Simulation summary

Zr5Ru4Co (space group P4/mmm, no. 123), under an applied pressure of 6 GPa
functional: DFT (r2SCAN)
lattice constant a: 3.222 Å
lattice constant c: 15.91 Å
density: 9.240 g/cm³
mean distance to the nearest neighbour: 2.772 Å
shortest distance from Zr to its first shell of neighbours: 2.736 Å
longest distance from Zr to its first shell of neighbours: 3.222 Å

PuAl3 (space group R-3m), +3.6% uniaxial strain along [11-20]
functional: HISS
remark: not the ground state
calculated band gap: 0.00 eV

Ca3Ta2O3S4 (space group P63, no. 173)
functional: DFT (r2SCAN)
density of states within about 0.4 eV of the Fermi level: 0.252 states/eV per atom

CsScS2 (space group P63/mmc, no. 194), under an applied pressure of 0.5 GPa
functional: DFT (PBEsol)
volume: 24.6 Å³/atom